First-principles data

Task: estimate the r²SCAN+U shifted to the HSE06 gap result for trigonal KTlMnF6 in P-31c.
Answer: n∞ 1.48, electronic dielectric constant 2.19, refractive index n (λ = 589 nm) 1.50, Δn (long-wavelength limit) 0.049, birefringence value (Δn) at λ = 589 nm 0.059 and lowest photon energy with direct absorption coefficient α_dir ≥ 1 μm⁻¹ 3.19 eV

Task: estimate the r²SCAN shifted to the HSE06 gap with spin–orbit coupling result for trigonal Bi2Se2IBr in P3m1.
Answer: n∞ 3.29, electronic dielectric constant 10.8, refractive index n (λ = 589 nm) 3.67, Δn (long-wavelength limit) 0.388, birefringence value (Δn) at λ = 589 nm 0.226 and lowest photon energy with direct absorption coefficient α_dir ≥ 1 μm⁻¹ 0.94 eV

Q: What does r²SCAN shifted to the HSE06 gap give for spodiosite-type Ca2(PO4)Cl?
A: The n∞ is 1.69, the electronic dielectric constant is 2.87, the refractive index n (λ = 589 nm) is 1.71, the Δn (long-wavelength limit) is 0.016, the birefringence value (Δn) at λ = 589 nm is 0.016 and the reciprocal dispersive power is 62.
In experiments on it, the refractive index is 1.65 (at 589 nm, least principal value).

Q: What does r²SCAN+U shifted to the HSE06 gap give for triclinic FeSc2VO6 in P1?
A: The n∞ is 2.27, the electronic dielectric constant is 5.17, the Δn (long-wavelength limit) is 0.175, the birefringence value (Δn) at λ = 589 nm is 1.228, the lowest photon energy with direct absorption coefficient α_dir ≥ 1 μm⁻¹ is 1.86 eV and the computed absorption onset relative to the band gap is 0.02 eV.

Q: What does r²SCAN+rVV10 shifted to the HSE06 gap give for monoclinic C5H6N2OS in P21/c?
A: The n∞ is 1.86, the electronic dielectric constant is 3.47, the refractive index n (λ = 589 nm) is 1.94, the Δn (long-wavelength limit) is 0.447, the birefringence value (Δn) at λ = 589 nm is 0.513 and the reciprocal dispersive power is 15.

Task: estimate the r²SCAN+rVV10 shifted to the HSE06 gap result for monoclinic GeVTe6 in C2/m.
Answer: n∞ 4.93, electronic dielectric constant 24.3, refractive index n (λ = 589 nm) 3.89, Δn (long-wavelength limit) 2.285, birefringence value (Δn) at λ = 589 nm 0.035 and lowest photon energy with direct absorption coefficient α_dir ≥ 1 μm⁻¹ 0.81 eV

Q: What does r²SCAN shifted to the HSE06 gap give for cubic Ba4AgSb3O12 in Im-3m?
A: The n∞ is 2.15, the electronic dielectric constant is 4.64, the refractive index n (λ = 589 nm) is 2.26, the lowest photon energy with direct absorption coefficient α_dir ≥ 1 μm⁻¹ is 1.63 eV, the computed absorption onset relative to the band gap is 0.38 eV and the lowest photon energy with direct absorption coefficient α_dir ≥ 10 μm⁻¹ is 3.23 eV.

Task: estimate the r²SCAN shifted to the HSE06 gap result for polar orthorhombic HfO2 in Pca21.
Answer: n∞ 2.09, electronic dielectric constant 4.37, refractive index n (λ = 589 nm) 2.12, Δn (long-wavelength limit) 0.049, birefringence value (Δn) at λ = 589 nm 0.052 and reciprocal dispersive power 50
In the lab, HfO2 (phase not stated) shows a refractive index of 1.95 (infrared) and an electronic permittivity of 4 (refractive index squared).